Computed values

Q: What does PBEsol give for the (10-10) surface of RuCo3 in P-3m1 (4.4 Å film)?
A: The workfunction is 4.9 eV.

Q: What does HSE06 give for a (100) slab of ZrRuAl in Cmcm (4.1 Å thick layer)?
A: The workfunction is 4.4 eV.